DFT results

Within MACE-MPA-0 (machine-learned potential), RbBiO2 [C2/c] is found to have an E<sub>form</sub> of -1.5 eV atom⁻¹.
Within HSE06, Pb4Zn2Se5Te [P-3m1] (remark: doubtful: it includes the strain energy of another functional's geometry) is found to have an E<sub>form</sub> of -0.5 eV atom⁻¹.
Within SevenNet-0 (machine-learned potential), Si<sub>4</sub>GeSn<sub>3</sub> [#35] is found to have an E<sub>form</sub> of 0.1 eV atom⁻¹.
SrRhFeB<sub>2</sub> [#119] was studied in SevenNet-l3i5 (machine-learned potential), where its E<sub>form</sub> equals -0.3 eV atom⁻¹.
Within r2SCAN, Na<sub>5</sub>BiF<sub>8</sub> [#12] is found to have an E<sub>form</sub> of -2.8 eV atom⁻¹.
Within r2SCAN, ZrAuInSn [#47] is found to have an E<sub>form</sub> of -0.4 eV atom⁻¹.
Within r²SCAN+SOC, Cu2Sc2S3Te [C2] is found to have an E<sub>form</sub> of -1.3 eV atom⁻¹.
Within r2SCAN, Be2Al2Si2P5N [P1] is found to have an E<sub>form</sub> of -0.5 eV atom⁻¹.